α-cristobalite SiO2(101) with a single-silanol density of 4.9 nm⁻², reaction O-SiI3* + NH3 → O-SiI2(NH2)* + HI (co-reactant's ligand exchange; following O-H* + SiI4 → O-SiI3* + HI; the grafted Si is bonded to one O of the surface), slab area 1.63 nm² per cell; transition-state theory on HSE06-D3(BJ)//r2SCAN+rVV10 with a CCSD(T) cluster correction (remark: r2SCAN+rVV10 missed its lab check on barriers); common logarithm of the rate coefficient in s⁻¹ for reaction from the adsorbed state at T = 300 °C 9.3; common logarithm of the rate coefficient in s⁻¹ for reaction from the adsorbed state at T = 400 °C 10.1